Calculated properties

Compound, Symmetry, Theory, R(589 nm) [%], RI at 589 nm, Optical constant k at λ = 589 nm, RI at 193 nm, Optical constant k at λ = 193 nm
beryllium zinc lead arsenide (BeZnPb2As4), I-42m, DFT (LDA), 41.36, 3.389, 1.963, 0.978, 2.151